Crystal & System & Theory & Remark & Binding energy (positive if bound) relative to interstitial H 5.6 Å into the amorphous HfO2 (Fermi level at the VBM of amorphous In3GaZn2O8) [eV] & Binding energy (positive if bound) relative to interstitial H 5.6 Å into the amorphous HfO2 (Fermi level at mid-gap of amorphous In3GaZn2O8) [eV] & Binding energy (positive if bound) relative to interstitial H 5.6 Å into the amorphous HfO2 (Fermi level at the CBM of amorphous In3GaZn2O8) [eV] \\
\hline
missing O atom with H added, near the boundary of amorphous HfO$_2$ on amorphous In$_3$GaZn$_2$O$_8$ & 5.1 angstroms inside the HfO$_2$ (amorphous) from interface 1 & DFT-r2SCAN & one site in one model; the defect moves or rebonds away from this site; a lower structure may be missing; the passivant doesn't stay bonded at the defect; not checked against measurements & 0.11 & 0.11 & 0.11 \\